{"formula": "HgGeF6", "sg": "R-3", "case": "Ag substituting for Hg, 1 in 4", "xc": "hybrid DFT (HSE06)", "calculated gap between the highest occupied and lowest unoccupied levels [eV]": 2.272, "net μ_spin per cell [μB]": 1, "largest on-site spin moment [μB]": 0.744}
{"formula": "MgCuSb (magnesium copper antimonide)", "sg": "Cmc2₁", "case": "Bi incorporated on the Sb sublattice (Bi_{Sb}), on 1 of 8 sublattice sites", "xc": "r2SCAN+SOC", "remark": "doubtful: it includes the strain energy of another functional's geometry", "ΔE_sub [eV]": 0.72}
{"formula": "intermetallic Pt₄Pd₄Zn(110) surface", "sg": "I4/mmm", "case": "t_film = 17.4 Å", "xc": "DFT (r2SCAN)", "calculated bandgap energy [eV]": 0.00}
{"formula": "intermetallic BaPb₂", "sg": "Pnma", "xc": "hybrid DFT (HSE06)", "remark": "doubtful: the gap is so narrow that the bands may be crossed or inverted", "calculated bandgap energy [eV]": 0.11}
{"formula": "LuCuO2", "sg": "P63/mmc", "case": "Hf substituting for Lu, 1 in 8", "xc": "hybrid DFT (HSE06)", "calculated maximum bandgap in the neighbourhood of the Fermi energy [eV]": 2.929, "calculated gap between the highest occupied and lowest unoccupied levels [eV]": 0.000}
{"formula": "Bi₅Sb₇ (bismuth antimonide)", "sg": "Cm", "case": "(010) slab, t_film = 6.6 Å", "xc": "DFT-PBEsol", "ionization potential [eV]": 4.46}
{"formula": "intermetallic Sr₆RhPt", "sg": "P3̄1c", "case": "neutral Rh monovacancy (V_{Rh}), 32-atom host supercell", "xc": "TM", "density of states within about 0.4 eV of the Fermi energy [states/eV per atom]": 0.712}
{"formula": "ordered HfS₁.₅Se₀.₅", "sg": "Pm", "case": "neutral S self-interstitial (Sᵢ), 24-atom supercell, referenced to the pure elements", "xc": "HSE06+D3(BJ)", "remark": "doubtful: it includes the strain energy of another functional's geometry", "ΔEf [eV]": 0.95}